DFT results

Crystal & Space group & Case & Theory & Hole mass (harmonic mean over directions) [m_e] \\
\hline
rock-salt CaO & Fm-3m & -3.6% biaxial strain in the (110) plane & HLE17 & 1.039 \\